First-principles data

DFT (r2SCAN) predicts that germanium diffusing by the vacancy mechanism in Mo3Al [#223] (begun from Ge on an Mo site and an Mo vacancy, lowest pair configuration with Ge relocated to an Al site) has a Bader charge on Ge at the saddle point of -0.76 e, a μ(Ge) at the transition state of 0 μ_B, a relaxation volume ΔV_rel at the transition state of -1.2 Å^3, a d_min(Ge-Mo) at the TS of 2.48 Å and a d_min(Ge-Al) at the TS of 3.15 Å.
DFT (r2SCAN) predicts that an extra Ge atom in amorphous Ti47N33O20 (relaxed from the largest voids, mean over sites) (remark: a learned potential made the glass) has an electrons lost by Ge at the lowest-barrier hop's transition state (Bader analysis) of -0.35 e, a Bader volume of Ge at the transition state of the easiest hop of 21.2 Å^3, a Ge magnetic moment at the saddle point of the easiest hop of 0 μ_B and a distance from Ge to its nearest atom at the easiest hop's saddle of 2.15 Å.